Calculated properties

Sc4Cu3 [R-3m], lattice parameters set to Sc4Ir3 values by GGA-PBEsol => electron-phonon resistivity at 300 K 52.2 micro-ohm cm
HfTiSi2 [Pmn21] by r²SCAN => electron-phonon resistivity at 300 K 21.9 micro-ohm cm
TaMoCN [Pmm2] by r²SCAN (remark: doubtful) => electron-phonon resistivity at 300 K 17.3 micro-ohm cm
Mo6GaSb [Pm-3] by r²SCAN => electron-phonon resistivity at 300 K 16.7 micro-ohm cm
Sr2Al3 [Fdd2], on the lattice of Ca2Al3 by GGA-PBEsol => electron-phonon resistivity at 300 K 103.3 micro-ohm cm
KBaSc2O6 [P4/mmm] by GGA-PBEsol => electron-phonon resistivity at 300 K 53.1 micro-ohm cm
TiRh4Zn2Ga [P4/mmm] by GGA-PBEsol => electron-phonon resistivity at 300 K 7.9 micro-ohm cm
NbIrP [P-62m], on the lattice of ZrIrP by r²SCAN (remark: doubtful) => electron-phonon resistivity at 300 K 223.0 micro-ohm cm
WPd3Cu2 [P4/mmm] by r²SCAN => electron-phonon resistivity at 300 K 14.8 micro-ohm cm
SrMg5 [F-43m] by GGA-PBEsol => electron-phonon resistivity at 300 K 15.6 micro-ohm cm
LaAl [P63/mmc] by GGA-PBEsol => electron-phonon resistivity at 300 K 59.9 micro-ohm cm
Y3Au2Ga [P4/mmm] by GGA-PBEsol => electron-phonon resistivity at 300 K 43.8 micro-ohm cm
SrAgSi3 [I4mm] by GGA-PBEsol => electron-phonon resistivity at 300 K 19.5 micro-ohm cm
HfAu5Al [P4/mmm] by GGA-PBEsol => electron-phonon resistivity at 300 K 26.0 micro-ohm cm
WPtNi [I4mm] by r²SCAN => electron-phonon resistivity at 300 K 16.4 micro-ohm cm
Ta2W3Ti2 [R-3m], lattice parameters set to Ta2W3Mo2 values by GGA-PBEsol => electron-phonon resistivity at 300 K 28.0 micro-ohm cm
Ti3N2 [R3m], lattice parameters set to Hf3N2 values by GGA-PBEsol (remark: doubtful) => electron-phonon resistivity at 300 K 254.1 micro-ohm cm
LaPtGeN [P4/nmm] by GGA-PBEsol => electron-phonon resistivity at 300 K 52.1 micro-ohm cm
BaPdZn2 [R-3m] by GGA-PBEsol => electron-phonon resistivity at 300 K 32.5 micro-ohm cm
AuNi2Zn [I-4m2] by r²SCAN => electron-phonon resistivity at 300 K 7.9 micro-ohm cm
NbWSi [Fmmm] by GGA-PBEsol => electron-phonon resistivity at 300 K 41.6 micro-ohm cm
Sr2Cu2InSi [P4mm] by r²SCAN => electron-phonon resistivity at 300 K 29.7 micro-ohm cm
NbAu [Pmma], lattice parameters set to NbPt values by r²SCAN => electron-phonon resistivity at 300 K 14.3 micro-ohm cm
Ru5RhAl6 [P4/mmm] by GGA-PBEsol => electron-phonon resistivity at 300 K 9.1 micro-ohm cm